At the r2SCAN+rVV10 level, a free-standing (110) slab of tetragonal (P42/nmc) HfO2 with 2 cation layers (indices based on a 3.6 × 3.6 × 5.2 Å unit cell, bare surfaces, symmetry preserved) (remark: not checked against measurements) shows an energy of the crystal that it was cut from relative to the bulk monoclinic (P21/c) phase of 127.8 meV per cation.

According to PBEsol, polar orthorhombic (Pca21) ZrO2 with Y on 6.25% of the cation sites and Nb on 6.25% of the cation sites ((001) film at +2% biaxial strain, one quasi-random Zr28Y2Nb2O64 cell, single domain, axis 1 the long one and 3 along the polarization as counted from fluorite) (remark: not checked against measurements) has an elastic constant C44 of 74 GPa, an elastic constant C55 of 60 GPa and an elastic constant C66 of 91 GPa.

At the RPBE//rev-vdW-DF2 level, the reaction CH3CH(CH3)NCHCNC(CH2)CH3* → CH3CH(CH3)NCHCNC(CH2)CH2* + H* on Ni(111) (remark: not checked against measurements) shows a reaction energy (each species adsorbed separately) of 0.02 eV.

According to scalar-relativistic r2SCAN, an isolated Mg⁰–Ag⁰ atom pair (lowest-energy electronic solution found, interaction potential in units of the bare nucleus–nucleus Coulomb energy) (remark: not checked against measurements) has a screening function (0.2 Å apart) of 0.252, a screening function (0.25 Å apart) of 0.193, a screening function (0.3 Å apart) of 0.152, a screening function (0.35 Å apart) of 0.124, a screening function (0.4 Å apart) of 0.101 and a screening function (0.45 Å apart) of 0.0822.

According to harmonic transition-state theory on rev-vdW-DF2, the reaction Ru(dmbd)* → Ru(CH3C(CH)C(CH2)CH3)* + H* on Ru(10-15) (dmbd: 2,3-dimethylbutadiene) (remark: this method missed its lab check on barriers) has a log10 of the forward rate constant in s⁻¹ (200 °C) of 7.5, a log10 of the forward rate constant in s⁻¹ (300 °C) of 8.6, a log10 of the forward rate constant in s⁻¹ (400 °C) of 9.3 and a log10 of the backward rate constant in s⁻¹ (300 °C, per site at unit coverages) of 6.4.

At the r2SCAN+rVV10 level, an inhibitor layer of 3-hexyne (bound by hexyne + H* → C6H11*) on wurtzite CoO(0001) with 5.7 bridging OH per nm² (a model of cobalt's native oxide) (1.40 nm² cell, 0.7 molecules per nm²) (remark: this layer may not form) shows a highest occupied level of the slab (relative to vacuum) of -4.04 eV and a lowest unoccupied level of the slab (relative to vacuum) of -3.07 eV.

At the HISS level, a Si dangling bond (backed by three Si) near the interface of HfO2 on Si(001) (0.7 Å into the Si from interface 2, the lower (001) face of Si against HfO2, total charge 0, reaction: Si• + H2O → Si-OH + H) (remark: one path at one site in one model; the released atom ends up bonded, not free; an end point may not be fully relaxed; more than one step, with one saddle converged; the path dips below its end; not checked against measurements) shows a reverse barrier of 0.70 eV.

According to r2SCAN, hexagonal SiC (4H, P6₃mc) containing 7.6×10²⁰ As atoms/cm³ in place of 1.56% of the C atoms (neutral dopant in a periodic supercell, hexagonal site with 4 Si neighbors, undoped r2SCAN lattice parameters, 3m site symmetry, without SOC) (remark: not checked against measurements; another form is close in energy, and other methods may prefer it) has a dopant scattering potential for electrons (rms matrix element times cell volume, between states 1.18 Å⁻¹ apart and 0.00 eV from the band edge) of 110 eV Å³.

According to HSE06, S-substitutional Ni in freestanding ML 2H-WS2 (remark: a hybrid suits the metal reservoir poorly; a lower bound, as the guest's own compounds aren't counted; not checked against measurements) has a formation energy when neutral (W-rich, with Ni from fcc Ni) of 2.04 eV and a formation energy when neutral (S-rich, with Ni from fcc Ni) of 3.41 eV.

At the r2SCAN+rVV10 on rescaled PBEsol geometries level, the open [1-100] step on the (0001) surface of hexagonal cobalt metal (Co) (#194) (average of the two alternating single-layer steps on the unreconstructed stepped (11-28) surface with 4.9 Å wide terraces) (remark: this method missed its lab check) shows a step formation energy per period of 831 meV and a step formation energy per length of 194.5 meV/Å.

According to RPBE-D3//r2SCAN+rVV10, C2H6 adsorbed on bare Ge(100), with buckled dimers (p(2×2)) (coverage 0.78 per nm², intact) (remark: the same calculation in r2SCAN+rVV10 missed its lab check) has an adsorption energy (negative if bound) of -0.24 eV.

According to LAK ΔSCF on r2SCAN geometries, a metal with a share of the trapped electrons at an O vacancy holding one H (charge -1; with two electrons trapped on metals) in low-density amorphous InGaZnO4 (4.75 g/cm³) (remark: not checked against measurements; a learned potential made the glass; some sites may ionize in a larger cell; some sites aren't minima in HSE06; some sites include a lasting rearrangement of the glass; most sites are probably less stable than at charge +1) has a scatter (1σ) of the core-level In 3d binding-energy shift (over 26 sites where that is In) of 0.44 eV.

At the HSE06 ΔSCF on r2SCAN+rVV10 geometries level, a C atom (in C6H6N; bonded to H and 2 C; one of 4 alike) of the adsorbed product of the step OH* + aniline → NHPh* + H2O on ZrO2(-111) (monoclinic, hydroxylated, bridging OH at 4.5 nm⁻²) (adsorption density 0.75 nm⁻²) (remark: not checked against measurements; the product may have lower forms) shows a core-level C 1s binding-energy shift (relative to C bonded to H and 2 C in gaseous aniline, 1.39 and 1.40 Å from its heavy neighbours) of -1.09 eV.

According to r2SCAN+rVV10, a neutral S atom on Si's site in Si(001)-2x1:Cl (slab model with a 2.36 nm² lateral cell) (remark: this method missed its lab check; includes a rearrangement of the surface; other bonds change too) has a segregation energy from the ninth atomic layer to the top atomic layer (negative if favourable) of -1.40 eV.

According to r2SCAN, Ti on Si's site in a stack of amorphous SiO2 between Mo(110) electrodes with 1.8 more O per nm² (2.5 Å from the electrode's outer plane at interface 1, at a site bonded to 4 O, 8.9×10¹³ per cm²) (remark: one site in one model; includes another atom's leaving its site) has a number of Bader electrons that the electrode gains from the defect of -0.49, a length of the Ti atom's shortest bond, to O of 1.87 Å and a Bader charge of the Ti atom of 1.76 e.

At the r2SCAN+rVV10 level, SiMe3(NMe2) adsorbed on Ir(111), with a quarter layer of O in fcc hollows (2×2) (coverage 0.98 per nm², reacted: split into SiC4H12N (on Ir and O) and CH3 (on O), 1 Si-C bond opened) (remark: not checked against measurements; other products may be lower) shows a reactive adsorption energy from the gas (negative if exothermic) of -2.17 eV.

At the PBEsol level, wurtzite Al0.75Sc0.25N with Mg on 2.08% of the cation sites and O on 2.08% of the anion sites (stress-free, one quasi-random Al35Sc12MgN47O cell) shows a longitudinal sound speed along c at open circuit of 8.97 km/s.

At the r2SCAN level, Ta_Au at the (111) CTB in cubic gold (Au) (#225) shows a Bader charge of Ta (on the site nearest the fault plane) of 1.72 e, a distance from Ta to its nearest atom (on the site nearest the fault plane) of 2.87 Å, a Bader charge of Ta (far from the fault) of 1.72 e, a distance from Ta to its nearest atom (far from the fault) of 2.87 Å and a relaxation volume (far from the fault) of 0.0 Å³.

According to HSE06 (partly with r2SCAN force constants) + T-matrix and Boltzmann transport, O on P's site in zinc-blende InP (F-43m) (neutral, 1 unpaired electron, 1e20 defects/cm³) (remark: the same calculation in r2SCAN missed its lab check; leaves out scattering by the defect's spin or reorientation) has a mean phonon-defect scattering rate from the force-constant change alone (0.5 THz) of 0.013 ns⁻¹, a mean phonon-defect scattering rate from the force-constant change alone (1 THz) of 0.33 ns⁻¹, a mean phonon-defect scattering rate from the force-constant change alone (1.5 THz) of 3.1 ns⁻¹, a mean phonon-defect scattering rate from the force-constant change alone (2 THz) of 21 ns⁻¹ and a mean phonon-defect scattering rate from the force-constant change alone (3 THz) of 16 ns⁻¹.

At the r2SCAN+rVV10 level, non-polar orthorhombic (Pbcn) HfO2 with Ce on 9.38% of the cation sites (stress-free, one quasi-random Hf29Ce3O64 cell) shows a shortest edge of the pseudocubic cell of 4.968 Å, a middle edge of the pseudocubic cell of 5.221 Å and a longest edge of the pseudocubic cell of 5.683 Å.

At the r2SCAN+rVV10 level, tetragonal (P42/nmc) HfO2 with Zr on 75% of the cation sites, with the dopants filling adjacent cation planes in turn, normal to the polar phase's a axis (stress-free, Zr24Hf8O64 cell) (remark: this method missed its lab check) shows an energy relative to the polar Pca21 phase of 40.7 meV per formula unit.

According to LDA on r2SCAN+rVV10 geometries, a free-standing (110) slab of polar orthorhombic (Pca21) Hf0.5Zr0.5O2 with 8 cation layers (polar along c, Hf and Zr ordered in alternate layers, after adsorption of 3 H2O on each face of the 37 Å² cell) (remark: not checked against measurements) has an energy relative to the bulk monoclinic (P21/c) phase and free H2O at 0 K of -163.6 meV per cation and an energy of the crystal that it was cut from relative to the bulk monoclinic (P21/c) phase of 43.9 meV per cation.

At the r2SCAN level, a complex of added H and an N dangling bond (two Si nearest neighbors) in the vicinity of the Si3N4/Si(001) interface (3.1 Å deep in a-Si3N4, measured from interface 1) (remark: one site in one model; a lower structure may be missing; not checked against measurements) shows a binding energy (positive if bound) relative to a free H atom (Fermi level at the VBM of Si) of 4.29 eV, a binding energy (positive if bound) relative to a free H atom (Fermi level at mid-gap of Si) of 3.91 eV and a binding energy (positive if bound) relative to a free H atom (Fermi level at the CBM of Si) of 3.53 eV.

At the r2SCAN+rVV10 level, BCl3 on GaN(0001) terminated by a 3:1 mix of OH and H2O on the top Ga atoms (undissociated, 0.95 molecules/nm²) (remark: not checked against measurements; the slab has an unscreened polarization field; the surface is metastable, as it has a lower form; at best metastable, as a reacted form is lower in r2SCAN+rVV10; a bond of the surface opens) shows an adsorption energy (negative if bound) of -1.74 eV.